Calculated properties

formula; space group; case; method; remark; result
GaZnMg (11-20) surface; P-6m2; 6.5 Å thick film; r²SCAN+D3(BJ); -; density of states within about 0.2 eV of the Fermi level 0.326 states/eV per atom
Cu4Ag3; R-3m; -; LDA (VWN); -; density of states within about 0.2 eV of the Fermi level 0.287 states/eV per atom
Cu2AgMg; -; (100)-oriented slab, approximately 10 Å in thickness, {110}-oriented in the parent tetragonal frame, gold in place of the outermost silver; HSE06 hybrid DFT; -; density of states within about 0.2 eV of the Fermi level 0.312 states/eV per atom
InCuAg2Se4 (100) surface; I-42m; 14.2 Å thick film; rMS-RPBEl; -; density of states within about 0.2 eV of the Fermi level 0.472 states/eV per atom
D019 GaFe3 (10-10) surface; -; 8.8 Å thick film; GAM; -; "density of states within about 0.2 eV of the Fermi level 0.847 states/eV per atom; spin polarisation near the Fermi level -51.72 %; largest spin moment on one atom 2.731 μB"
Pt4S5Te3; Pm; two-dimensional crystal, 2-layer; r²SCAN+D3(BJ)-ATM+SOC; -; density of states within about 0.2 eV of the Fermi level 0.123 states/eV per atom
GaAu2Y3; P4/mmm; -; SG4; -; density of states within about 0.2 eV of the Fermi level 0.599 states/eV per atom
MgTi5N6; C2/m; (010) surface, 8.9 Å film; HSE12s; -; density of states within about 0.2 eV of the Fermi level 0.283 states/eV per atom
SnGaPd2Sr (100) surface; P4/nmm; 9.2 Å thick film; DFT (PBEsol); -; density of states within about 0.2 eV of the Fermi level 0.591 states/eV per atom
Ga2AuPdCa (100) surface; P4/nmm; 4.2 Å thick film; HISS; doubtful; density of states within about 0.2 eV of the Fermi level 0.284 states/eV per atom
TaNiGe; Pnma; (010) surface, 5.6 Å film; DFT (PBEsol); -; density of states within about 0.2 eV of the Fermi level 0.763 states/eV per atom
Mo2CrCN2 (11-20) surface; P-6m2; 8.5 Å thick film; BLYP; -; density of states within about 0.2 eV of the Fermi level 0.503 states/eV per atom
rhombohedral nickel subselenide (0001) surface; -; 4.7 Å thick film; DFT-LDA; -; density of states within about 0.2 eV of the Fermi level 1.440 states/eV per atom
AlNi6Ti5 (001) surface; Immm; 6.0 Å thick film; vdW-DF2; -; density of states within about 0.2 eV of the Fermi level 1.121 states/eV per atom
Sn3RuSr (100) surface; I4mm; 9.6 Å thick film; optB86b-vdW; -; density of states within about 0.2 eV of the Fermi level 0.716 states/eV per atom
Fe8Ni; I4/mmm; (100) surface, 8.4 Å film; DFT (PBEsol); -; "density of states within about 0.2 eV of the Fermi level 1.377 states/eV per atom; spin polarisation near the Fermi level -47.64 %; largest spin moment on one atom 2.920 μB"
Fe2Ir; Cmcm; (001) surface, 8.0 Å film; DFT (PBEsol); "not the ground state; doubtful"; "density of states within about 0.2 eV of the Fermi level 1.235 states/eV per atom; spin polarisation near the Fermi level 1.66 %; largest spin moment on one atom 2.476 μB"
HfAg; -; (001) film, about 13 Å thick, with Ta for the outermost Hf; r2SCAN meta-GGA; -; density of states within about 0.2 eV of the Fermi level 0.746 states/eV per atom
AlRu4Ta3; P4/mmm; -; r2SCAN meta-GGA; -; density of states within about 0.2 eV of the Fermi level 0.575 states/eV per atom
SnBa2Ge (010) surface; Amm2; 10.3 Å thick film; PBEsol+D3(BJ); -; density of states within about 0.2 eV of the Fermi level 0.772 states/eV per atom
NiScP (001) surface; Pnma; 7.0 Å thick film; r2SCAN meta-GGA; -; density of states within about 0.2 eV of the Fermi level 0.633 states/eV per atom
Ru2CoCuAl2; P4/mmm; -; vdW-DF2; -; density of states within about 0.2 eV of the Fermi level 1.063 states/eV per atom
NiPdGe (10-10) surface; P-62m; 5.4 Å thick film; r2SCAN meta-GGA; -; density of states within about 0.2 eV of the Fermi level 0.468 states/eV per atom
TiMoC; R3m; -; r2SCAN meta-GGA; -; "density of states within about 0.2 eV of the Fermi level 0.704 states/eV per atom; mean Fermi velocity 2.583 10⁵ m/s"
NiCoRu2Ge4 (010) surface; Cm; 5.6 Å thick film; HSEsol; -; density of states within about 0.2 eV of the Fermi level 0.285 states/eV per atom
TaCaGe; P4/nmm; -; r²SCAN+SOC; -; density of states within about 0.2 eV of the Fermi level 0.479 states/eV per atom
Rh3TiHf2 (101) surface; P4/mmm; 8.8 Å thick film; r²SCAN+SOC; -; density of states within about 0.2 eV of the Fermi level 0.841 states/eV per atom
VTiS3 (010) surface; P21/m; 9.7 Å thick film; WC; -; density of states within about 0.2 eV of the Fermi level 0.622 states/eV per atom
beta-niobium hemicarbide (11-20) surface; -; 8.1 Å thick film; DFT (PBEsol); -; density of states within about 0.2 eV of the Fermi level 0.795 states/eV per atom
TaNbN2; P-6m2; -; vdW-DF-cx; -; density of states within about 0.2 eV of the Fermi level 0.077 states/eV per atom
Zr2YN3 (001) surface; I4/mmm; 7.0 Å thick film; optB86b-vdW; -; density of states within about 0.2 eV of the Fermi level 0.239 states/eV per atom
Y2La3; -; (10-11)-oriented slab, parent-cubic {733} orientation, with a thickness of about 9 Å; HISS; -; density of states within about 0.2 eV of the Fermi level 1.204 states/eV per atom